1. Ba3Y2O6 (I4/mmm), carriers: electrons: HSE06 with spin-orbit coupling where it matters, over all directions electron band mass 1.28 m₀
2. Hf8Zr7TaO32 (P1): r2SCAN crystallographic density Dx 8.52 g/cm3, energy relative to the most stable decomposition products 36 meV/atom, cohesive energy per atom 7.63 eV atom⁻¹
3. Au2TiAl (Fm-3m): r2SCAN crystallographic density Dx 11.81 g/cm3, energy relative to the most stable decomposition products 41 meV/atom, cohesive energy per atom 4.24 eV atom⁻¹, electronic density of states at the Fermi level N(EF) 0.45 per eV per atom
4. Y2Ni (C2/m): r2SCAN (remark: the magnetic order is undecided) net spin moment 0.18 μ_B/atom
5. La7Ti8RuSb8O48(10-11) surface (P312): r2SCAN (remark: may be polar) surface energy σ 0.88 J/m^2
6. Zr3PtC(0 1 1) surface (Cmcm): r2SCAN+rVV10 work function φ 3.75 eV
7. Mg8AlSb7F40(1 1 1) surface (P1): r2SCAN surface energy σ 0.42 J/m^2
8. InGaSnO5 (Pnma): the study of doping limits (r2SCAN, against HSE06's band edges) p-type pinning energy relative to the VBM 2.57 eV, n-type Fermi-level pinning position below the conduction band edge -0.48 eV
9. Sr16WSi7O32(1 0 1) surface (P1): r2SCAN surface energy σ 0.90 J/m^2
10. CdZn4O5 (I-4m2): r2SCAN shear elastic modulus 32 GPa, E-modulus 90 GPa
11. BeP2 (beryllium diphosphide) (I41/amd), (1 0 3) slab: r2SCAN work function φ 5.18 eV
12. CoCuSb2(10-10) surface (P-3m1): r2SCAN surface energy σ 0.85 J/m^2
13. BiInSe3 (R3m): rev-vdW-DF2 theoretical Eg^dir 0.77 eV
14. NaDySe2 (R-3m), As on Se's site: the study of a defect (r2SCAN+rVV10, against HSE06's band edges, with one trapped carrier's self-interaction removed) mid-gap defect formation energy in the most favourable chemical-potential limit 0.86 eV
15. NaPrSe2 (R-3m), Fe_i defect: r2SCAN+rVV10 (remark: 4f moments left out) change in cell volume induced by one extra iron atom 0.5 Å^3, Fe-induced change in net cell magnetic moment (one atom added) 2.02 Bohr magnetons
16. BaIn2Te4 (Cccm): derived from HSE06, and from the study of doping limits (r2SCAN, against HSE06's band edges) energy span from the hole-doping limit to the electron-doping limit 1.78 eV